Calculated properties

Task: estimate the r²SCAN result for orthorhombic La$_{2}$Si$_{3}$ (space group Cmcm).
Answer: ⟨q$_{Bader}$⟩(La) 1.30 e and ⟨q$_{Bader}$⟩(Si) -0.87 e

Q: What does r²SCAN give for monoclinic Li$_{3}$Cd$_{2}$PtO$_{6}$ (space group C2/m)?
A: The magnetic polarization J is 0.088 T and the P(E$_{F}$) is -89 %.

Q: What does r²SCAN give for Sc8CP3Te4 (space group R-3m)?
A: The calculated E$_{gap}$ with SO coupling is 0.00 eV.

Task: estimate the r2SCAN+U result for rhombohedral rubidium beryllium uranium chloride RbBe₂UCl₈ (space group R3̄).
Answer: n(Rb 4p) per atom summed over filled states 6.0, occupied Rb 4p band center relative to the valence band maximum -10.55 eV, n(U 6d) per atom summed over filled states 1.5, n(U 5f) per atom summed over filled states 3.2, occupied U 5f band center relative to the valence band maximum -0.06 eV and n(Cl 3p) per atom summed over filled states 5.4

Task: estimate the r²SCAN result for Ca3Ga3N5 (space group P-1).
Answer: electron effective mass m* 0.27 mₑ

Task: estimate the r²SCAN result for orthorhombic GdPd$_{2}$Ga (space group Pnma).
Answer: N(E$_{F}$) 0.52 per eV per atom

Task: estimate the r²SCAN result for orthorhombic YNiSn$_{4}$ (space group Cmmm).
Answer: calculated band gap 0.00 eV

Task: estimate the r²SCAN result for LaMnSiN (space group P4/nmm).
Answer: slope of ln(magnetic moment) vs. ln(volume) 1.99 and inverse volume compressibility 105 GPa

Task: estimate the r²SCAN result for La2In (space group Pnma).
Answer: Drude plasma energy ħΩ_p 1.89 eV, RMS Fermi velocity 2.15 ×10⁵ m/s, ρλ 33.3 ×10⁻¹⁶ Ω m², minimum unscreened plasma frequency 1.82 eV, max. plasma freq. 1.98 eV and ρ$_{0λ}$ along the best axis 31.2 ×10⁻¹⁶ Ω m²

Q: What does r²SCAN give for Y2CoZn16 (space group R3m)?
A: The volume per atom is 15.3 Å³ per atom.

Q: What does r2SCAN+rVV10 shifted to the HSE06 gap give for trigonal La$_{2}$GeBrCl (space group P3m1)?
A: The index of refraction at 589 nm for light polarized perpendicular to the c-axis is 2.51 and the c-axis refractive index at 589 nm is 3.58.

Q: What does r²SCAN give for La2Ag3ZnAl4 (space group P-4m2)?
A: The n(La 5d) per atom summed over filled states is 2.3, the mean energy of the filled lanthanum 5d states measured from the Fermi level is -1.91 eV, the n(La 4f) per atom summed over filled states is 0.1, the mean energy of the filled lanthanum 4f states measured from the Fermi level is -1.55 eV, the n(Ag 4d) per atom summed over filled states is 9.7 and the mean energy of the filled silver 4d states measured from the Fermi level is -5.53 eV.

Task: estimate the r²SCAN result for ScTiN2 (space group R-3m).
Answer: unscreened Drude plasma energy 5.74 eV, smallest principal value of unscreened ħω_p 5.62 eV, lowest plasmon excitation energy 1.98 eV, width Δ(ħω) of the transparency band above the plasmon 0.00 eV, Q$_{LSP}$ (−ε′/ε″) at 633 nm 0.09 and fraction of incident sunlight absorbed by an opaque specimen 46 %

Task: estimate the r²SCAN result for tetragonal SrMnAsF (space group P4/nmm).
Answer: spacing between the uppermost valence band and the next one of like spin 0.00 eV

Task: estimate the r2SCAN+rVV10 result for triclinic C$_{4}$H$_{6}$FKN$_{2}$O$_{6}$S (space group P$\bar{1}$).
Answer: Pugh's ratio B/G 2.56, longitudinal speed of sound 4.05 km s⁻¹, v$_{t}$ 2.05 km s⁻¹, Debye-averaged speed of sound 2.30 km s⁻¹, Θ$_{D}$ 317 K and κ$_{min}$ 0.97 W/(m·K)

Task: estimate the r2SCAN+rVV10 result for monoclinic In$_{2}$HfI$_{2}$Cl$_{4}$ (space group C2/m).
Answer: hull distance 49 meV atom⁻¹, cohesion energy 3.62 eV/atom, theoretical density 4.51 g/cm3 and DFT+SOC formation energy -1.378 eV/atom